HgCd3As2Br2 [P2/m] | r²SCAN+rVV10 | average volume per atom 28.5 Å³ per atom
cubic ordered Mg$_{0.25}$Cd$_{0.75}$Ag [Im$\bar{3}$m] | r2SCAN meta-GGA | ρ 8.85 g/cm^3 | decomposition energy (negative if stable) 11 meV per atom | total DOS at the Fermi energy 0.23 per eV per atom
tetragonal K$_{2}$CdSnTe$_{4}$ [I$\bar{4}$2m] | HSE06 hybrid DFT | calculated minimum direct band gap 1.63 eV
PtP2 [R-3m], (01-15) surface | r²SCAN+D4 | surface energy 1.31 J/m2